Computed values

orthorhombic Pd₅Pt₆Ga (space group Immm, orthorhombic); DFT-r2SCAN; mean Bader charge on palladium atoms: 0.09 e; mean Bader charge on platinum atoms: -0.24 e; mean Bader charge on gallium atoms: 0.96 e
tetragonal Cs₂PoBr₄Cl₂ (space group I4/mmm, tetragonal); r2SCAN+rVV10; mean Bader charge on cesium atoms: 0.87 e; mean Bader charge on polonium atoms: 1.76 e; mean Bader charge on bromine atoms: -0.56 e; mean Bader charge on chlorine atoms: -0.63 e
orthorhombic Tl₃ICl₂ (space group Immm, orthorhombic); r2SCAN+rVV10; mean Bader charge on thallium atoms: 0.68 e; mean Bader charge on iodine atoms: -0.57 e; mean Bader charge on chlorine atoms: -0.73 e
CaCu2GaAl (space group P4/nmm); DFT-r2SCAN; mean Bader charge on calcium atoms: 1.40 e; mean Bader charge on copper atoms: -1.17 e; mean Bader charge on gallium atoms: -0.12 e; mean Bader charge on aluminum atoms: 1.07 e
Ac2Mn2O3Se2 (space group I4/mmm); DFT-r2SCAN; mean Bader charge on manganese atoms: 1.27 e; mean Bader charge on actinium atoms: 2.18 e; mean Bader charge on oxygen atoms: -1.43 e; mean Bader charge on selenium atoms: -1.31 e
IrSn (space group P6/mmm); DFT-r2SCAN; mean Bader charge on iridium atoms: -0.85 e; mean Bader charge on tin atoms: 0.85 e
orthorhombic BaZnSi (space group Pmmm, orthorhombic); DFT-r2SCAN; mean Bader charge on barium atoms: 1.22 e; mean Bader charge on zinc atoms: -0.33 e; mean Bader charge on silicon atoms: -0.89 e
Ni3PdPt (space group C2/m); DFT-r2SCAN; mean Bader charge on nickel atoms: 0.20 e; mean Bader charge on palladium atoms: -0.15 e; mean Bader charge on platinum atoms: -0.44 e
monoclinic Li₂MnInS₄ (space group P2/m, monoclinic); DFT-r2SCAN; mean Bader charge on lithium atoms: 0.90 e; mean Bader charge on manganese atoms: 1.37 e; mean Bader charge on indium atoms: 1.47 e; mean Bader charge on sulfur atoms: -1.16 e
cubic Ra₂CrTaO₆ (space group Fm3̄m, cubic); r2SCAN+U; mean Bader charge on radium atoms: 1.62 e; mean Bader charge on chromium atoms: 1.90 e; mean Bader charge on tantalum atoms: 2.93 e; mean Bader charge on oxygen atoms: -1.34 e
triclinic La₂GdAuO₆ (space group P1̄, triclinic); DFT-r2SCAN; mean Bader charge on lanthanum atoms: 2.13 e; mean Bader charge on gadolinium atoms: 2.17 e; mean Bader charge on gold atoms: 1.12 e; mean Bader charge on oxygen atoms: -1.26 e
fresnoite-type Ba₂TiGe₂O₈ (space group P4bm, tetragonal); DFT-r2SCAN; mean Bader charge on barium atoms: 1.68 e; mean Bader charge on titanium atoms: 2.28 e; mean Bader charge on germanium atoms: 2.42 e; mean Bader charge on oxygen atoms: -1.31 e
Tl2InUS4 (space group P2/m); r2SCAN+rVV10; mean Bader charge on thallium atoms: 0.58 e; mean Bader charge on indium atoms: 1.33 e; mean Bader charge on uranium atoms: 1.97 e; mean Bader charge on sulfur atoms: -1.12 e
Ba2PdAu3 (space group Pmm2); DFT-r2SCAN; mean Bader charge on barium atoms: 1.37 e; mean Bader charge on palladium atoms: -0.61 e; mean Bader charge on gold atoms: -0.71 e
antiperovskite MgCo3C (space group Pm-3m); DFT-r2SCAN; mean Bader charge on magnesium atoms: 1.60 e; mean Bader charge on cobalt atoms: -0.11 e; mean Bader charge on carbon atoms: -1.27 e
CsKCu2I4 (space group I222); r2SCAN+rVV10; mean Bader charge on cesium atoms: 0.80 e; mean Bader charge on potassium atoms: 0.84 e; mean Bader charge on copper atoms: 0.30 e; mean Bader charge on iodine atoms: -0.56 e